Computed values

Within PBEsol+D3(BJ), a sheet of monoclinic Zn₂Sn₂Se₃Te₃ (space group Cm, No. 8) (2-layer stack) (remark: doubtful) is found to have an electron work function of 4.65 eV.